Computed values

Crystal	Space group	Case	Method	Remark	Result
tetragonal Mg3ZnSe2S2	P4/mmm	-	DFT-PBE	doubtful	DOS within ~0.4 eV of EF 0.043 states/eV per atom
trigonal TaWS2Se2	P3m1	P substituting for S (next to 3 W), dopant: P, 25%	r²SCAN+rVV10	-	DOS within ~0.4 eV of EF 0.234 states/eV per atom
RhCo	-	(001)-oriented film, film thickness ca. 8 Å, Miller–Bravais indices {10-11} in the hexagonal parent, Ni substitution at the outermost Co positions	DFT (r2SCAN)	-	DOS within ~0.2 eV of EF 1.099 states/eV per atom; spin polarisation of the electronic states near the Fermi level -46.04 %; largest on-site spin moment 2.175 μB
orthorhombic hafnium germanate (HfGeO4)	Cmmm	(0 1 0) slab, 10.0 Å slab	HSE06@PBE	-	ionization energy 8.28 eV